Computed values

* Mn2Ga2Se5, atomically thin sheet: DFT (PBEsol) (remark: not the ground state) density of states within about 0.4 eV of the Fermi energy 0.311 states/eV per atom, spin polarization near the Fermi level -6.05 %, largest atomic spin magnetic moment 4.121 Bohr magnetons
* ZrCuGa(010) slab (Pnma), d_slab = 8.3 Å: GAM E_vac − E_F 4.11 eV
* Zr2Sn(100) slab (P4/nmm), d_slab = 8.1 Å: DFT (PBEsol) E_surf 1.88 J m⁻²
* A15 Nb3Pt (Pm-3n), Ge substituting for Nb, 1 in 24: r2SCAN+SOC density of states within about 0.4 eV of the Fermi energy 0.907 states/eV per atom
* HfTiSSe3 (Pm), sheet, 1 layer: DFT (r2SCAN) (remark: doubtful: it includes the strain energy of another functional's geometry) formation energy per atom -1.45 eV/atom
* W4NbMoGe4Si8 (Amm2): SevenNet-0 (machine-learned potential) VRH shear modulus G 57.23 GPa, VRH-averaged elastic modulus E 156.0 GPa, largest normal-mode wavenumber at the simulation cell's Brillouin-zone center 315.3 cm^-1, energy of mixing ΔE_mix (reference states: W2MoGe2Si4 and W2NbGe2Si4, both in space group Fmm2) -2.158 meV atom⁻¹, Poisson's ratio (Voigt–Reuss–Hill average) 0.362, aggregate compressional wave velocity V_P 5.388 km s⁻¹
* AgCrTiS4 (P2/m), neutral titanium vacancy, 28-atom simulation cell, with respect to the elemental phases: DFT (PBEsol) ΔE_f 5.34 eV
* Zr3N (R-3c): MACE-MPA-0 (machine-learned potential) average volume per atom 18.2 A^3/atom